Within rev-vdW-DF2, the band of the symmetric C-H stretch of CH2 bonded to two C (one mode per cell) at the reacting site before the step O-Ru(EtCp)* + N2H4 → O-Ru(NHNH2)* + EtCpH (earlier: Ru(EtCp)(dmpd) binds at O-H and loses dmpd as Hdmpd; dmpd = 2,4-dimethylpentadienyl) on α-cristobalite SiO₂(101) slab bearing 4.9 single silanols (≡Si-OH) per square nanometer of surface (1.6 nm² cell) (remark: not checked against measurements) is found to have an infrared intensity per cell for polarization perpendicular to the surface of 1.1 km/mol.